Computed values

Within HSE06 on r2SCAN geometries, an O atom (bonded to 1 In and 2 Zn; 3.30 Å from the defect) at an O vacancy (charge 0; the missing O was bonded to 1 In, 2 Ga and 1 Zn; nearest metals Ga at 1.6 Å, Ga at 1.7 Å, Zn at 1.8 Å, In at 2.8 Å and Ga at 3.2 Å) in amorphous In-Ga-Zn oxide (In:Ga:Zn = 1:3:6) (remark: such values missed their lab check; a learned potential made the glass; the sign means little, as η is near 1) is found to have a C_Q(¹⁷O) of -4.05 MHz.